Simulation summary

PH3 adsorbed on Si-terminated MnP-type RhSi(011) (axes b < a < c)
functional: r²SCAN+rVV10//rev-vdW-DF2
remark: the same calculation in rev-vdW-DF2 missed its lab check on binding energies
adsorption free energy in the harmonic approximation at 200 °C and 10 Pa: -0.03 eV
adsorption free energy in the harmonic approximation at 300 °C and 10 Pa: 0.21 eV
adsorption free energy in the harmonic approximation at 400 °C and 10 Pa: 0.44 eV